wurtzite cadmium selenide, at 2 gigapascals / revPBE / mean electron mass: 0.07 electron masses [expt.: CdSe (P63mc) at ambient pressure: electron mass = 0.13 m_e (mean value)]